optB88-vdW//r2SCAN+rVV10 gives H2 adsorbed on amorphous HfO2 (6.7 OH/nm²) after the reaction O-H* + Ru(PhEt)(Et-chd) → O-Ru(PhEt)(Et-chd·H)* (surface cell area 1.19 nm²) (remark: not checked against measurements; one patch of a glass that a learned potential made; the precursor's own reaction is doubtful) a molecular adsorption energy (negative if bound) of -0.20 eV.